Compound, System, Method, Remark, Change in standard Gibbs free energy at 25 °C [kJ mol⁻¹]
"aqueous conversion of [Al(OH)2(H2O)3]⁺ (trigonal bipyramidal, singlet) to [Al(OH)2(H2O)4]⁺ (octahedral, singlet)", balanced with H2O(l), LC-ωPBE-D3(BJ)/SMD//B3LYP-D4 with no outer waters, not checked against measurements, 6.1